Calculated properties

Calculations on the (0 1 0) facet of monoclinic BaAuBiSe₃ (barium gold bismuth selenide) (P2₁/m, monoclinic) (6.4 Å slab) with r2SCAN (remark: doubtful: the cells may differ in a second way, such as a distortion that only some of them made, so their differences needn't come from the stated change) yield an ionization potential of 4.5 eV.
Calculations on the (101̄1) facet of rhombohedral intermetallic TiMo₄ (R3̄m, rhombohedral) (11.0 Å slab) with r2SCAN yield a N(E) within ~0.2 eV of E_F of 0.763 states/eV per atom.
Calculations on the (1 1 0) facet of tetragonal intermetallic Y₅PtAu₄ (P4/mmm, tetragonal) (10.0 Å slab) with vdW-DF3-opt2 yield a vacuum work function of 3.6 eV.
Calculations on the (100) surface of LaOsGe3 (I4mm) (8.8 Å film) with PBEsol (remark: doubtful) yield a N(E) within ~0.2 eV of E_F of 0.512 states/eV per atom.
Calculations on the (0 0 1) facet of tetragonal CsLiCl₂ (cesium lithium chloride) (P4/nmm, tetragonal) (9.4 Å slab) with MS2 yield an ionization potential of 6.1 eV.
With r2SCAN, we obtain for a neutral C-on-B antisite in orthorhombic MgB₂C₂ (Pnnm, orthorhombic) (60-atom supercell) an avg. 1NN radial relaxation around the defect (+ outward, − inward) of -0.071 Å and a maximum host-atom displacement of 0.146 Å.
With PBEsol, we obtain for a neutral vacant S site (site 2 of 5) in monoclinic CdHg₃ZnS₅ (cadmium mercury zinc sulfide) (Cm, monoclinic) (30-atom cell, chemical potentials of the pure elements) an energy of formation of 1.6 eV.
With SCAN+rVV10, we obtain for the (1 0 0) facet of monoclinic intermetallic Mg₃PdIn (C2/m, monoclinic) (10.2 Å slab) (remark: doubtful: it includes the strain energy of another functional's geometry) a specific surface energy of 0.9 J/m^2.
With r2SCAN, we obtain for the (101̄1) facet of rhombohedral intermetallic La₄InGa₂ (R3̄m, rhombohedral) (13.4 Å slab) an average nearest-neighbour interatomic distance of 3.113 Å, a slab thickness between the outermost nuclei of 12.54 Å and a smallest interatomic separation of 3.031 Å.
Calculations on the (1 0 0) facet of tetragonal intermetallic RhPd₂Cu₅ (I4/mmm, tetragonal) (3.8 Å slab) with LDA yield a calculated bandgap of 0.0 eV.
With PBEsol, we obtain for the (1 0 0) facet of tetragonal Cu₂AlBSe₄ (I4̄, tetragonal) (10.8 Å slab) a calculated bandgap of 0.4 eV.
Calculations on a neutral F interstitial defect in monoclinic Mg₅MnS₆ (magnesium manganese sulfide) (C2/m, monoclinic) (36-atom supercell) with r2SCAN yield a total magnetic moment per cell of 14 μ_B and a largest atomic spin magnetic moment of 4.481 μ_B.